| compound | system | theory | ΔQ in the one-dimensional configuration coordinate diagram (+2/+1) [amu^½ Å] | peak atomic displacement for the +2/+1 charge-state pair [Å] |
|---|---|---|---|---|
| hexagonal gallium nitride | Re on the Ga site, spin-polarized, total moment 2 μB at charge state +2 and 1 μB at charge state +1 | DFT-HSE06 | 2.05 | 0.12 |